Computed values

When the Si monovacancy on the Si termination of CsCl-type RuSi(111) (bulk-terminated, minimum-surface-energy termination) is calculated with RPBE (remark: the same calculation in r2SCAN missed its lab check on pure metals' adatoms; this ideal face wouldn't be stable in equilibrium), the migration energy is 0.58 eV and the diffusion activation energy Q = E<sub>f</sub> + E<sub>m</sub>, stoichiometric crystal at 300 °C is 2.00 eV. We ran HSE06-D3//r2SCAN+rVV10 on adsorbed H<sub>2</sub> on a fluorinated α-Al<sub>2</sub>O<sub>3</sub> (0001) surface carrying 15.3 bridging F atoms per nm² (molecularly adsorbed at 0.73 per nm²) (remark: not checked against measurements) and found that its adsorption energy E<sub>ads</sub> (negative = exothermic) is -0.06 eV. When an added Ti atom (bonded to 6 O at 2.14 to 2.67 Å and 1 Si at 2.61 Å; at the interface) at Ti on Hf's site (charge -4; spin moment 2 μB; at the interface) in a stack of a-HfO<sub>2</sub> on a-SiO<sub>2</sub> is calculated with r2SCAN ΔSCF on HSE06 geometries (remark: atoms' shifts narrowly missed their lab check; one small model of the interface; the mean of any spin-split line; includes a wider rearrangement of the stack; atoms move off their sites), the E<sub>B</sub>(Ti 2p3/2) with respect to the VBM of a-HfO<sub>2</sub>, calibrated with a single experimental peak is 451.60 eV. We ran r2SCAN+rVV10 on a vacuum-separated HfO<sub>2</sub> (001) slab containing 6 cation planes and constructed from the non-centrosymmetric orthorhombic structure (space group Pca2_1) (1 by 2 cell, polar axis c, positive face gains 1 F⁻ and negative face has as many O swapped out for F per 52 Å² cell) (remark: not checked against measurements) and found that its average bond length d<sub>avg</sub> of O coordinated to 4 metal atoms at the surface with positive polarization charge is 2.25 Å and its mean net Bader charge of O coordinated to 4 metal atoms at the positive polar face is -1.37 e. We ran a collision-limit estimate on ωB97M(2)//PBE0-D3(BJ) on the gas-phase reaction GeF4(NH3) → GeF4 + NH3 (remark: not checked against measurements) and found that its log10(k∞,max/s⁻¹) at 200 °C is 9.6, its log10(k∞,max/s⁻¹) at 300 °C is 10.9 and its log10(k∞,max/s⁻¹) at 400 °C is 11.8. We ran transition-state theory on HSE06-D3(BJ)//r2SCAN+rVV10 on the reaction N-H* + Ru(EtCp)(NC4H4) → N-Ru(EtCp)* + pyrrole (Ru(EtCp)(NC4H4) = (ethylcyclopentadienyl)(pyrrolyl)ruthenium) at a full inhibitor layer of acetylacetone (enol) (bound by Hacac + NH2* → C5H7O2* + NH3; 3.4 per nm²) on NH<sub>2</sub>/NH-terminated amorphous Si<sub>3</sub>N<sub>4</sub> (4.3 NH<sub>2</sub>/nm², 4.3 NH/nm²) (1.16 nm² supercell, gas pressure 10 Pa) (remark: not checked against measurements; from a constrained structure, not a true saddle; its edge-sharing tetrahedra may be unusually reactive; one patch of a glass that a learned potential made; the final products' energy is unknown; the slab has a lower form; with estimated vibrations) and found that its log10 of the net rate per site in s⁻¹ at 150 °C, ignoring competing reactions is -64.9, its log10 of the net rate per site in s⁻¹ at 250 °C, ignoring competing reactions is -52.9 and its log10 of the net rate per site in s⁻¹ at 350 °C, ignoring competing reactions is -44.7. When a Zn atom (neighbours O at 1.85, 1.96 and 2.03 Å; H at 1.71 Å; nearest metal Zn at 2.50 Å; 1.71 Å from the defect) at an O vacancy holding two H (charge 0; as two H on metals; the missing O was bonded to 1 In and 3 Zn; nearest metals Zn at 1.9 Å, In at 2.0 Å, Zn at 2.1 Å, Zn at 2.9 Å and Zn at 3.1 Å) in low-density non-crystalline InGaZnO<sub>4</sub> (mass density 4.75 g/cm³) is calculated with LAK ΔSCF on r2SCAN geometries (remark: not checked against measurements; a learned potential made the glass), the E<sub>B</sub>(Zn 2p) − ⟨E<sub>B</sub>(Zn 2p, defect-free film)⟩ is -0.54 eV. When C on P's site at the intrinsic stacking fault on (111) in gallium monophosphide (No. 216) (charge state -1) is calculated with PBEsol on rescaled r2SCAN geometries (VASP) (remark: not checked against measurements; uncertain by about 0.005 eV from the potential step across the fault), the dopant segregation energy at the site closest to the fault plane, taken from the side of the polar fault with the lower dopant energy, negative values meaning segregation is favored is 0.050 eV and the minimum segregation energy over sites near the planar fault, for the side of the polar fault on which the defect has the lower energy, negative if bound to the fault is 0.002 eV. When atomic H adsorbed on Co/Si-terminated CoSi(100) precovered with 3.8 CO per nm² (lateral cell area: 1.56 nm²) is calculated with rev-vdW-DF2 (remark: this method missed its lab check on clean surfaces), the H<sub>2</sub>(g)-referenced formation energy is -0.19 eV. When a Si dangling bond (backed by two O and one Si) near the interface of SiO2 on Si(110) (1.4 Å into the amorphous SiO2 from interface 1, total charge 0, reaction: Si• + H2O → Si-OH + H) is calculated with RPBE (remark: one path at one site in one model; the released atom ends up bonded, not free; an end point may not be fully relaxed; more than one step, with one saddle converged; the path dips below its start; not checked against measurements), the activation energy of the forward reaction is 0.50 eV. We ran DD-RSH-CAM + a hydrogenic model with r2SCAN's band mass on the zinc interstitial in In<sub>4</sub>AsP<sub>3</sub> (No. 215) (alloy with an ordered atomic arrangement) (remark: a lower state may be missing; not converged with the cell's size; this method missed its lab check) and found that its transition level ε(+1/0) measured from the VBM is 1.18 eV and its transition level ε(+1/0) measured down from the CBM is 0.00 eV. When AlCl* on Pt(111) (lateral cell area: 1.29 nm²) is calculated with optB88-vdW//rev-vdW-DF2 (remark: not checked against measurements), the integral adsorption energy per adsorbate at 0.8 nm⁻² (negative if bound) is -3.85 eV, the integral adsorption energy per adsorbate at 3.1 nm⁻² (negative if bound) is -3.84 eV, the integral adsorption energy per adsorbate at 4.7 nm⁻² (negative if bound) is -3.83 eV, the integral adsorption energy per adsorbate at 6.2 nm⁻² (negative if bound) is -3.78 eV, the integral adsorption energy per adsorbate at 7.8 nm⁻² (negative if bound) is -3.72 eV and the integral adsorption energy per adsorbate at 10.9 nm⁻² (negative if bound) is -3.20 eV. We ran RPBE ΔSCF on r2SCAN+rVV10 geometries on a C atom (in CH3; bonded to 3 H, and to Ir of the surface) of the adsorbed product of the step GaMe3 → GaMe2* + Me* on uncovered (111) face of iridium (adsorbed at a surface density of 0.98 × 10¹⁴ per cm²) (remark: not checked against measurements; the product may have lower forms) and found that its chemical shift ΔE<sub>b</sub> of the C 1s core level, vacuum-referenced by adding the adsorbate-free surface's work function, relative to C bound to 3 H and Ga in an isolated Ga(CH3)3 molecule is -1.40 eV. When the exchange reaction B(CH<sub>3</sub>)<sub>3</sub>(g) + Zn(C<sub>2</sub>H<sub>5</sub>)<sub>2</sub>(g) → B(CH<sub>2</sub>CH<sub>3</sub>)(CH<sub>3</sub>)<sub>2</sub>(g) + Zn(C<sub>2</sub>H<sub>5</sub>)(CH<sub>3</sub>)(g) is calculated with ωB97M-V//ωB97X-D3(BJ) (remark: not checked against measurements), the ΔH<sub>r</sub>(T = 298 K) is -13.6 kJ/mol, the Δ<sub>r</sub>G(100 °C, 1 bar) is -19.0 kJ/mol, the Δ<sub>r</sub>G(200 °C, 1 bar) is -20.9 kJ/mol, the Δ<sub>r</sub>G(300 °C, 1 bar) is -22.8 kJ/mol and the Δ<sub>r</sub>G(400 °C, 1 bar) is -24.9 kJ/mol. We ran scalar-relativistic r2SCAN on an isolated pair of neutral P and K atoms (lowest electronic state found, relative to the separate atoms) (remark: not checked against measurements) and found that its pair potential V(r) at r = 0.45 Å is 924.2 eV, its pair potential V(r) at r = 0.5 Å is 691.4 eV, its pair potential V(r) at r = 0.6 Å is 418.4 eV, its pair potential V(r) at r = 0.7 Å is 275.5 eV, its pair potential V(r) at r = 0.8 Å is 188.0 eV and its pair potential V(r) at r = 0.9 Å is 127.6 eV. We ran DFT (r2SCAN) on manganese replacing carbon in 4H-carborundum (substitutional site 2a, coordination number 4 with Si ligands, mean bond length at the site 1.89 Å) and found that its shortest Mn–C bond length, q = +2 is 2.07 Å, its magnitude of the Mn displacement from its lattice site for defect charge +2 is 1.46 Å, its shortest Mn–Si bond length, q = +1 is 2.13 Å, its magnitude of the Mn displacement from its lattice site for defect charge +1 is 1.04 Å, its shortest Mn–Si bond length, q = 0 is 2.07 Å and its magnitude of the Mn displacement from its lattice site for defect charge 0 is 1.08 Å. When electron-impact dissociative attachment of IF<sub>6</sub> gas forming IF<sub>5</sub> and F⁻ is calculated with B2GP-PLYP-D3(BJ)//ωB97X-D3(BJ) (remark: not checked against measurements), the thermochemical threshold at 0 K is -2.41 eV. When dissociative electron attachment to gas-phase Mo(CO)3 producing Mo(CO)2⁻ and CO is calculated with B2GP-PLYP-D3(BJ)//ωB97X-D3(BJ) (remark: not checked against measurements), the thermochemical threshold at 0 K is 1.42 eV. We ran HSE06 ΔSCF on an O atom (bonded to 2 Si at 1.69 to 1.70 Å with an angle of 115°; 2.3 Å from the defect's centre; 2.1 Å into the amorphous Si3N4 from the interface) at a Si dangling bond (backed by three N) (charge 0; spin moment 1 μB; 2.3 Å into the amorphous Si3N4 from the interface) in a stack of SiO<sub>2</sub>/Si<sub>3</sub>N<sub>4</sub> interface model 2 (remark: atoms' shifts narrowly missed their lab check; one small model of the interface; the mean of any spin-split line) and found that its defect-induced shift in the O 1s binding energy of the same atom is 0.00 eV. When the copper interstitial in B1 magnesium monoxide (defects of charge +1, ignoring scattering from mobile carriers) is calculated with PBEsol (partly with r2SCAN force constants) + T-matrix and Boltzmann transport (remark: the same calculation in r2SCAN missed its lab check on dopants that give free carriers; the defect's scattering is probably a little low; may not be converged in the phonon mesh; rough, as an atom is too loosely held to be harmonic), the critical defect concentration for a 10% drop in κ<sub>L</sub> at 300 K is 1.2e+19 per cm³ and the critical defect concentration for a 50% drop in κ<sub>L</sub> at 300 K is 1.7e+20 per cm³. We ran r2SCAN+rVV10 on one Ni atom on free-standing monolayer 1T-SnS2 with one S vacancy in the upper face (remark: this method missed its lab check) and found that its binding strength at the deepest site, measured from the isolated atom (positive if bound) is 5.25 eV, its E<sub>TS</sub> − E<sub>free</sub> atom for penetration through the sheet is -3.03 eV, its lowest-energy-site energy with respect to bulk nickel is -0.40 eV, its energy relative to bulk Ni at the transition state for passing through is 1.82 eV, its ΔE at the most stable site, relative to an adatom on the defect-free sheet is -0.88 eV and its E<sub>TS</sub> for penetration vs. adatom on the pristine sheet is 1.34 eV. When the reaction MoCl5 → MoCl4* + Cl* at a full inhibitor layer of acetone (bound by acetone → C3H5O* + ½ H2; 4.6 per nm²) on bare Mo(110) (1.54 nm² cell, gas at 10 Pa) is calculated with transition-state theory on optB88-vdW//r2SCAN+rVV10 (remark: not checked against measurements; each molecule is taken to wait as the bound ion; from a constrained structure, not a true saddle; the adsorbed precursor is ionized, so this holds only at about one per cell; the inhibitors move aside, over an unknown barrier; with estimated vibrations), the base-10 logarithm of the unimolecular rate constant from the adsorbed state in s⁻¹ at 400 °C is 8.2. When gaseous CoH2Cl (name: chlorodihydridocobalt) is calculated with ωB97X-D3(BJ) (remark: a ground state's spin is unsure; a species has a lower, rearranged form), the ZPE is 0.407 eV. When Ga on Si's site in α-quartz SiO2 (P3221) is calculated with hybrid DFT (HSE06) (remark: a lower state may be missing; the host's gap may be too narrow; not checked against measurements), the transition level ε(+1/0) measured from the VBM is 0.18 eV, the transition level ε(+1/0) measured down from the CBM is 7.63 eV, the transition level ε(0/−1) measured from the VBM is 1.40 eV and the transition level ε(0/−1) measured down from the CBM is 6.41 eV. When a C atom (bonded to 3 H and N; one of 8 alike) of intact adsorbed Ta(NMe2)5 on uncovered (0001) face of ruthenium (adsorbed at a surface density of 0.99 × 10¹⁴ per cm²) is calculated with r2SCAN ΔSCF on r2SCAN+rVV10 geometries (remark: its lab check passed, but had no case like this; at best metastable, as a reacted form is lower), the C 1s binding energy (referenced to the Fermi level, calibrated to one measured line) is 285.45 eV. When gaseous Ni(O2CH) (name: (formato)nickel) is calculated with ωB97X-D3(BJ), the ZPE is 0.638 eV, the lowest harmonic vibrational frequency is 284 cm⁻¹ and the largest harmonic wavenumber is 3070 cm⁻¹. We ran ωB97X-D3(BJ) on gaseous Ge(NH2)3⁻ (singlet, anion of: triamidogermanium) and found that its central atom–ligand distance d(Ge–N) is 1.947 Å and its angle subtended at Ge by two N atoms is 95 degrees. When the cleavage of cyclo[C(CH<sub>2</sub>CH<sub>3</sub>)(SiCl<sub>3</sub>)CHCHCHCH]* into (EtCp)* and SiCl<sub>3</sub>* on the Si-terminated (011) facet of IrSi (cell edges b < a < c) is calculated with harmonic transition-state theory on rev-vdW-DF2 (remark: this method missed its lab check on barriers; only an estimate, as no saddle converged), the log10(k<sub>1</sub>/s⁻¹), forward step, T = 200 °C is -5.8, the log10(k<sub>1</sub>/s⁻¹), forward step, T = 300 °C is -2.2, the log10(k<sub>1</sub>/s⁻¹), forward step, T = 400 °C is 0.4, the log10 k<sub>b</sub> (s⁻¹ per site, unit coverages) at 300 °C is -11.7 and the log10 of the reactive sticking coefficient at 300 °C is -6.1. We ran BEEF-vdW on rescaled rev-vdW-DF2 geometries on P in place of one Si atom 0.5 Å below the Si-terminated tetragonal MoSi2(112) surface (remark: the same calculation in rev-vdW-DF2 missed its lab check on pure metals) and found that its substitution energy of P for Si (P referenced to gas-phase PH<sub>3</sub> minus 3/2 H<sub>2</sub>, Si to solid Si) is -0.60 eV and its segregation energy relative to the equivalent site 4.4 Å below the surface (negative if this site is favored) is -0.50 eV. We ran ωB97M-V/SMD//B3LYP-D4 on the reaction in which HF<sub>2</sub>⁻, accompanied by NH<sub>4</sub>⁺, splits the Si–N bond of the silicon nitride model fragment SiF<sub>3</sub>-NHSiH<sub>3</sub> in an aqueous medium (3 extra explicit H2O, [preassociated etchant] = 1 M, associative mechanism) (remark: this method missed its lab check; no saddle was found, so a constrained structure stands in for it) and found that its ΔE<sub>elec</sub> of TS4 (Si–N cleavage) vs. separated reactants is -105.4 kJ/mol. When the dissociation step *CHOH → *CH + *OH on the (110) facet of NiAl terminated by both Al and Ni is calculated with rev-vdW-DF2 (remark: not checked against measurements), the energy change of the surface reaction, each species adsorbed on its own is -1.21 eV. We ran PBE0-D3(BJ)//ωB97X-D3(BJ) on the gas-phase dissociation GaMeEt → GaEt + CH3 (remark: not checked against measurements) and found that its bond dissociation energy at 0 K is 1.51 eV.